Computed values

| formula | system | theory | remark | result |
|---|---|---|---|---|
| β-Si3N4(0001) with 6.0 F and 6.0 NH per nm² | recoil ejection of N from the surface, kick along the outward normal to the N atom, which has 3 N-Si bonds to the surface and lies 1.13 Å below the highest atom, 1.50 nm² cell at 0 K | r2SCAN molecular dynamics | not checked against measurements | residual outward E_k of escaped N (est., E_recoil = 14.05 eV) 0.22 eV; residual outward E_k of escaped N (est., E_recoil = 16.61 eV) 3.49 eV |
| uncovered TiN(100) substrate | recoil ejection of N from the surface, kick 50° from the outward normal at a random open azimuth to the N atom, which has 5 N-Ti bonds to the surface and is outermost, 0.71 nm² cell at 0 K | r2SCAN molecular dynamics | not checked against measurements | residual outward E_k of escaped N (est., E_recoil = 12.61 eV) 0.42 eV; residual outward E_k of escaped N (est., E_recoil = 18.69 eV) 3.66 eV |
| bare GaN(10-10) | recoil ejection of N from the surface, kick 50° from the outward normal at a random open azimuth to the N atom, which has 3 N-Ga bonds to the surface and is outermost, 0.99 nm² cell at 0 K | r2SCAN molecular dynamics | not checked against measurements | residual outward E_k of escaped N (est., E_recoil = 8.592 eV) 0.27 eV; residual outward E_k of escaped N (est., E_recoil = 9.288 eV) 0.74 eV; residual outward E_k of escaped N (est., E_recoil = 15.48 eV) 4.14 eV |